compound & case & method & remark & result \\
\hline
β-Ga$_2$O$_3$ (space group C2/m) doped with 1.6×10²¹ cm⁻³ Pb (4.17% substitution on the Ga sublattice) & neutral dopant in a periodic supercell, site coordinated by 6 O, undoped r2SCAN lattice parameters, C$_s$ site symmetry, without SOC & TASK on r2SCAN geometries & not checked against measurements & calculated band gap of the undoped host 4.058 eV \\
Zn2SnO4 (P4122) with Si on 12.5% of the Sn sites (1.5×10²¹ cm⁻³) & periodic array of neutral dopants, at the undoped r2SCAN lattice, no spin-orbit coupling & r2SCAN & not checked against measurements & calculated band gap of the undoped host 2.006 eV \\
ZnO (hexagonal, P63mc) with 2.78% Ce occupancy on the Zn site (1.2×10²¹ cm⁻³) & periodic neutral dopants, r2SCAN lattice of the undoped material, dopant site symmetry m, SOC not included & TASK on r2SCAN geometries & not checked against measurements & calculated band gap of the undoped host 2.069 eV \\
La-substituted cubic SrTiO$_3$ (Pm-3m) ([La] = 2.1×10²¹ cm⁻³, 12.5% of Sr sites) & periodic dopants in charge state q = 0, undoped lattice parameters from r2SCAN, w/o SOC & r2SCAN & not checked against measurements & calculated band gap of the undoped host 2.279 eV \\
F-43m CdTe containing 4.5×10²⁰ cm⁻³ of Na_Cd defects (3.12% of Cd sites) & periodically arranged neutral impurities, cell dimensions from r2SCAN+rVV10 for the undoped crystal, no spin-orbit interaction & LAK on r2SCAN geometries & not checked against measurements & calculated band gap of the undoped host 1.410 eV \\
GaAlAs2 (P-4m2) with Si on 6.25% of the As sites (1.4×10²¹ cm⁻³) & ordered alloy, periodic array of neutral dopants, at the undoped r2SCAN lattice, no spin-orbit coupling & LAK on r2SCAN geometries & not checked against measurements & calculated band gap of the undoped host 1.808 eV \\
AlP (F-43m) with Si on 6.25% of the Al sites (1.5×10²¹ cm⁻³) & periodic array of neutral dopants, at the undoped r2SCAN lattice, no spin-orbit coupling & LAK on r2SCAN geometries & not checked against measurements & calculated band gap of the undoped host 2.399 eV \\
F-43m AlP containing 7.6×10²⁰ cm⁻³ of C_Al defects (3.12% of Al sites) & periodic dopants in charge state q = 0, undoped lattice parameters from r2SCAN, w/o SOC & HSE06 on r2SCAN geometries & not checked against measurements & calculated band gap of the undoped host 2.285 eV \\
ZnSe (F-43m) with a substitutional lithium concentration of 1.4×10²¹ cm⁻³ (6.25% of the zinc sublattice) & periodic dopants in charge state q = 0, undoped lattice parameters from r2SCAN, w/o SOC & LAK on r2SCAN geometries & not checked against measurements & calculated band gap of the undoped host 2.324 eV \\
F-43m GaAs containing 6.9×10²⁰ cm⁻³ of Tl_Ga defects (3.12% of Ga sites) & periodic dopants in charge state q = 0, undoped lattice parameters from r2SCAN, w/o SOC & LAK on r2SCAN geometries & not checked against measurements & calculated band gap of the undoped host 1.414 eV; calculated gap between the doped cell's filled and empty bands (at the sampled k-points) 1.359 eV \\
substitutionally Cl-doped w-CdSe (P6₃mc), Cl_Se at 2.78% site fraction of the Se sublattice, 4.9×10²⁰ cm⁻³ & periodically arranged neutral impurities, cell dimensions from r2SCAN+rVV10 for the undoped crystal, no spin-orbit interaction & TASK on r2SCAN geometries & not checked against measurements & calculated band gap of the undoped host 2.083 eV \\
2H-MoS$_2$ (space group P63/mmc) with Cl replacing 2.08% of the S atoms (7.7×10²⁰ cm⁻³) & 3D bulk layered phase, charge-neutral ordered dopants, undoped r2SCAN+rVV10 cell, dopant site with only a mirror plane (m), no spin-orbit & HSE06 on r2SCAN+rVV10 geometries & not checked against measurements & calculated band gap of the undoped host 1.489 eV \\
BP (F-43m) with a substitutional beryllium concentration of 2.7×10²¹ cm⁻³ (6.25% of the boron sublattice) & periodic dopants in charge state q = 0, undoped lattice parameters from r2SCAN, w/o SOC & LAK on r2SCAN geometries & not checked against measurements & calculated band gap of the undoped host 1.767 eV \\
cubic BN (F-43m) with C on 1.56% of the B sites (1.3×10²¹ cm⁻³) & periodic array of neutral dopants, at the undoped r2SCAN lattice, site symmetry 3m, no spin-orbit coupling & HSE06 on r2SCAN geometries & not checked against measurements & calculated band gap of the undoped host 5.786 eV \\
4H-SiC (P63mc) doped with lead to 3.0×10²¹ cm⁻³ (6.25% of the silicon sites) & dopants: neutral and periodic, site: hexagonal, neighbors: 4 C, lattice: undoped r2SCAN, site symmetry: 3m, SOC: off & HSE06 on r2SCAN geometries & not checked against measurements & calculated band gap of the undoped host 3.137 eV \\
β-Ga$_2$O$_3$ (space group C2/m) doped with 3.2×10²¹ cm⁻³ Ta (8.33% substitution on the Ga sublattice) & neutral dopant in a periodic supercell, site coordinated by 6 O, undoped r2SCAN lattice parameters, C$_s$ site symmetry, without SOC & HSE06 on r2SCAN geometries & not checked against measurements & calculated band gap of the undoped host 4.151 eV \\